First-principles data

r²SCAN+rVV10 gives the reaction Ru(dmbd)(CO)3 → Ru(dmbd)(CO)2* + CO (Ru(dmbd)(CO)3 = tricarbonyl(2,3-dimethylbutadiene)ruthenium) on Si(100)-(2×1):H with one H per dimer atom (1.18 nm² cell) (remark: not checked against measurements) a reaction energy from the separated reactants to the adsorbed products of 0.32 eV, a reaction energy between isolated reactants and isolated products of 0.52 eV and a gaseous product desorption energy of 0.20 eV. r²SCAN ΔSCF on r²SCAN+rVV10 geometries predicts that a surface O atom (bonded to Zn and Ga, and to C of the adsorbate; 0.5 Å below the adsorbate-free surface's top heavy atom) beside intact adsorbed CO2 on amorphous InGaZnO$_{4}$ surface at a coverage of 6.9 OH per nm² (coverage 0.86 per nm²) (remark: its lab check passed, but had no case like this; one small patch, and a learned potential made the glass; the surface is metastable, as it has a lower form; at best metastable, as a reacted form is lower; a bond of the surface opens) has a binding energy E$_{b}$ of the oxygen 1s level with respect to the vacuum level of the surface without adsorbates (calibrated to one measured line) of 536.78 eV, a binding energy offset of the oxygen 1s photoemission peak from the substrate's own peak of 2.24 eV, an initial-state component of the O 1s binding energy shift with respect to the substrate line of 1.13 eV and an O 1s final-state shift vs. the substrate line of 1.11 eV. PBE0-D3(BJ)/SMD//B3LYP-D4 with no outer waters and a literature proton hydration energy predicts that the aqueous-phase conversion of [WO(OH)2(H2O)3]⁺ to [WO(OH)3(H2O)2] with release of H⁺ (remark: the same calculation in ωB97M-V/SMD missed its lab check; the method's mean absolute error on like measurements is 4.1 log units) has a −log₁₀ K$_{a}$ (T = 25 °C) of 0.2. PBEsol (partly with r²SCAN force constants) + T-matrix and Boltzmann transport gives an Al interstitial in zinc-blende indium(III) phosphide (F-43m) (charge +3, no free-carrier scattering) (remark: the same calculation in r2SCAN missed its lab check on dopants that give free carriers; the defect's scattering is probably a little low) a phonon thermal conductivity at 300 K and a defect density of 1 × 10¹⁷ cm⁻³ of 50.9 W/m-K, a phonon heat conductivity for 1 × 10¹⁸ defects per cubic centimetre at 300 K of 48.9 W/m-K, a phonon thermal conductivity at 300 K and a defect density of 1 × 10¹⁹ cm⁻³ of 37.6 W/m-K, a phononic thermal conductivity at 300 K with 1 × 10²⁰ defects per cubic centimeter of 19.8 W/m-K and a phonon heat conductivity for 1 × 10²¹ defects per cubic centimeter at 300 K of 10.3 W/m-K. r²SCAN on r²SCAN+rVV10 geometries predicts that a vacancy of O at the 180° domain wall on (010) in polar orthorhombic (Pca21) HfO2 (with the tetragonal pattern kept and the polar layers in register, at -1% biaxial strain across the polar axis, charge +2, defect at (0.25, 0.25, 0.25) of the non-polar parent's cell, 4-fold O site, one defect per 53 Å² of wall) (remark: not checked against measurements; uncorrected for its images' field, which can attract the wall) has a magnitude of ΔE between the domains on either side of the wall of 0.000 eV. harmonic transition-state theory on RPBE//rev-vdW-DF2 gives Si(CH$_{3}$)$_{3}$(N(CH$_{3}$)$_{2}$)* decomposition to Si(CH$_{3}$)$_{3}$* and N(CH$_{3}$)$_{2}$* over Mo(110) (remark: a lower path, on which other bonds change too, may exist; only an estimate, as no saddle converged) a log10 of the backward rate constant in site⁻¹ s⁻¹ at 300 °C and unit coverages of -6.2 and a reactive sticking coefficient at 300 °C (log10) of -20.8. rev-vdW-DF2 gives the reaction TiF4* + SiH3* → TiF3* + SiH3F* on Si-terminated C49-TiSi2(021) (axes a < c < b) (remark: this method puts whole depositions too far uphill; the surface itself rearranges) a Δ$_{r}$E for separately adsorbed species of -0.11 eV. HSE06 predicts that N occupying the oxygen site in amorphous 2:1:2 In-Ga-Zn oxide (at an O site originally bonded to Ga at 1.78 Å, Ga at 1.91 Å, In at 2.15 Å) (remark: a learned potential made the glass; not checked against measurements, and a related check on crystals missed; the RPA puts such levels lower in energy; one site in one model) has a (+/−) thermodynamic transition level below the conduction band edge of 0.41 eV. r²SCAN on RPBE geometries gives Mn_Co at an edge ⟨a⟩ dislocation with a prismatic glide plane in cobalt (P6$_{3}$/mmc) (Burgers vector 1/3⟨11-20⟩, line along [0001], glide plane (1-100), one defect per 8.2 Å of line) (remark: this method missed its lab check in other metals; the guest's moment changes sign between sites or methods; this method wrongly puts fcc cobalt below hcp) an E$_{b}$ to the dislocation, positive if attractive of 1.00 eV. harmonic transition-state theory on RPBE//rev-vdW-DF2 gives the reaction CHNH2* → CNH2* + H* on Al/Ir-terminated IrAl(110) a log10(k$_{f}$/s⁻¹) at 200 °C of 3.5, a log10(k$_{f}$/s⁻¹) at 300 °C of 5.1, a log10(k$_{f}$/s⁻¹) at 400 °C of 6.3 and a log10 of the backward rate constant in site⁻¹ s⁻¹ at 300 °C and unit coverages of 1.2. rev-vdW-DF2 predicts that S on Se's site in free-standing monolayer 1T-ZrSe2 has a charge state with the lowest formation energy at midgap E$_{F}$ of 0.00 e. RPBE//rev-vdW-DF2 gives the elementary step C$_{2}$H$_{5}$* + O* → C$_{2}$H$_{4}$* + OH* on Ru(10-11) (remark: not checked against measurements) a Δ$_{r}$E for separately adsorbed species of 0.29 eV. r²SCAN+rVV10//rev-vdW-DF2 predicts that the reaction CpH* → (Cp)* + H* on Ni(111) (remark: the same calculation in rev-vdW-DF2 missed its lab check) has an activation barrier relative to the adsorbed reactant of 0.21 eV and an E$_{TS}$ relative to the gas-phase reactant of -1.65 eV. r²SCAN+rVV10 predicts that single Sn atom on freestanding monolayer h-BN with one N vacancy (where it lands from below) (remark: this method missed its lab check) has a z coordinate relative to the sheet's mid-plane of -2.01 Å. PBE0-D3(BJ)//ωB97X-D3(BJ) gives the gas-phase negative-ion formation process ZrS + e⁻ → S + Zr⁻ (remark: not checked against measurements; a ground state's spin is unsure; an atom's spin-orbit lowering may be too small) a thermodynamic threshold (T = 0 K) of 5.17 eV. HSE06 on r²SCAN+rVV10 geometries gives a (111) SrTiO$_{3}$/SrSnO$_{3}$ perovskite SL (3 and 1 cation planes in turn, stress-free, space group C2/m) (remark: not checked against measurements) a theoretical energy band gap of 4.01 eV.